Calculated properties

beryllium dichloride (BeCl₂) (P4₂/nmc) | r²SCAN+rVV10 | compression modulus: 19 GPa
Mg₆WO₈ (Cmmm) | r²SCAN | compression modulus: 165 GPa
LaSi3O2 (P-3m1) | r²SCAN | compression modulus: 109 GPa
Sc₂PdAg (Fm-3m) | PBEsol | compression modulus: 108 GPa
Tl₆PbBr₈ (R-3) | r²SCAN+rVV10 | compression modulus: 21 GPa
CoGaSn (F-43m) | r²SCAN | compression modulus: 121 GPa
NaTmF₄ (P3) | r²SCAN | compression modulus: 93 GPa
IrTe (R-3m) | r²SCAN+D4 | compression modulus: 68 GPa